Crystal & Symmetry & Method & R(450 nm) [%] & R(550 nm) [%] & R(633 nm) [%] & R(650 nm) [%] \\
\hline
Ca3Cu8Zn & R3m & r²SCAN & 52 & 63 & 65 & 66 \\
Rh$_{5}$ScCa$_{2}$B$_{2}$ & P4/mbm, tetragonal & r²SCAN & 42 & 49 & 53 & 53 \\
La4Sb2AsSe & P2/m & r2SCAN+rVV10 & 34 & 32 & 33 & 33 \\
AgPd$_{3}$Sr$_{2}$ & P6$_{3}$/mmc, hexagonal & r²SCAN & 48 & 53 & 53 & 53 \\
Au$_{4}$YLa & C2/m, monoclinic & r²SCAN & 45 & 45 & 49 & 50 \\
La3NiAl5 & P-62m & r²SCAN & 60 & 57 & 56 & 56 \\
AlAgMg & Imma, orthorhombic & r²SCAN & 73 & 71 & 72 & 72 \\
Ba2InZrO6 & P4/mmm & r²SCAN & 8 & 5 & 2 & 1 \\
Bi$_{2}$Nb & I4/mcm, tetragonal & r2SCAN+rVV10 & 53 & 54 & 53 & 52 \\
AlGa$_{2}$Zn$_{3}$ & P6$_{3}$/mmc, hexagonal & r²SCAN & 92 & 93 & 94 & 94 \\
Au$_{4}$Ag$_{2}$MgLa & R$\bar{3}$m, rhombohedral & r²SCAN & 63 & 66 & 68 & 69 \\
Pt$_{2}$MgB & P6$_{2}$22, hexagonal & r²SCAN & 48 & 47 & 55 & 57 \\
Zn$_{4}$CuPt$_{2}$Ba & R$\bar{3}$m, rhombohedral & r²SCAN & 57 & 67 & 72 & 73 \\
Ir$_{8}$Ca$_{4}$As$_{7}$ & P2$_{1}$/m, monoclinic & r²SCAN & 44 & 46 & 46 & 46 \\
Rh$_{2}$ScGe$_{2}$ & I4/mmm, tetragonal & r²SCAN & 46 & 50 & 53 & 52 \\
Ga$_{7}$AuBa$_{2}$ & P4mm, tetragonal & r²SCAN & 57 & 57 & 59 & 59 \\
GaAuTa$_{4}$C$_{2}$ & P$\bar{6}$m2, hexagonal & r²SCAN & 47 & 54 & 55 & 56 \\
Hf4Zr3N8 & C2/m & r²SCAN & 13 & 42 & 63 & 63 \\
Cu$_{3}$Pd$_{5}$ & Cmmm, orthorhombic & r²SCAN & 60 & 65 & 68 & 68 \\
Au$_{6}$Cu$_{5}$Sb & P2/m, monoclinic & r²SCAN & 55 & 65 & 71 & 72 \\
AlIn$_{2}$PdIr$_{2}$Zr$_{3}$ & Amm2, orthorhombic & r²SCAN & 52 & 54 & 54 & 54 \\
Ga$_{3}$Ru$_{4}$B$_{2}$ & P4/mmm, tetragonal & r²SCAN & 45 & 42 & 46 & 47 \\
In$_{4}$MgSr$_{5}$ & P4/mmm, tetragonal & r²SCAN & 60 & 60 & 60 & 61 \\
Ti3MnRu2Al3 & P-62m & r²SCAN & 55 & 59 & 56 & 55 \\